{"compound": "GaN (wurtzite), La content 16.7% of cation sites", "system": "(0001) film, +3% biaxial strain, one Ga40La8N48 SQS", "method": "r²SCAN+rVV10", "ECN of Ga": 3.9, "average bond length lav of Ga [Å]": 1.991, "ECN of La": 4.2, "average bond length lav of La [Å]": 2.383, "ECN of N": 3.5, "average bond length lav of N [Å]": 2.006}
{"compound": "polar orthorhombic (space group No. 29) ZrO2 co-substituted with Ga (3.12% of cation sites) and Sc (3.12% of cation sites) plus compensating O-site vacancies (1.56% of O sites)", "system": "σ = 0, single SQS configuration, Zr30GaScO63", "method": "r²SCAN+rVV10", "ECN of Ga": 4.3, "average bond length lav of Ga [Å]": 1.930, "ECN of Zr": 6.6, "average bond length lav of Zr [Å]": 2.142, "ECN of Sc": 6.5, "average bond length lav of Sc [Å]": 2.143}
{"compound": "layered hexagonal (held flat) GaN with Sc on 8.33% of the cation sites", "system": "clamped to the wurtzite phase's (0001) plane at -2% biaxial strain, one quasi-random Ga44Sc4N48 cell", "method": "r²SCAN+rVV10", "ECN of Ga": 3.1, "average bond length lav of Ga [Å]": 1.826, "ECN of Sc": 4.2, "average bond length lav of Sc [Å]": 2.050, "ECN of N": 3.1, "average bond length lav of N [Å]": 1.836}
{"compound": "rock salt GaN with Mg on 2.08% of the cation sites and O on 2.08% of the anion sites", "system": "stress-free, one quasi-random Ga47MgN47O cell", "method": "r²SCAN+rVV10", "ECN of Ga": 6.0, "average bond length lav of Ga [Å]": 2.104, "ECN of Mg": 6.0, "average bond length lav of Mg [Å]": 2.156, "ECN of N": 6.0, "average bond length lav of N [Å]": 2.104}